DFT results

1. ScPd3Al2 [P4/mmm]: r2SCAN width of hyperbolic range 0.00 eV, mean interband ε2 from 800 to 2500 nm 30